Calculated properties

When TiNbGe₂Si₂(100) (C2) (film thickness 8.5 Å) is calculated with DFT (PBE), the work function is 4.21 eV.

When L12 ScIn₃(111) (Pm-3m) (film thickness 5.1 Å) is calculated with DFT (r2SCAN), the work function is 3.84 eV.

When a sheet of HfSnS2Se2 (Pm) (3 layers) is calculated with LAK (remark: doubtful), the work function is 5.99 eV.

We ran DFT (PBEsol) on a (111)-oriented surface of diruthenium phosphide (Ru₂P) (Fm-3m) (film thickness 9.5 Å) and found that its work function is 4.84 eV.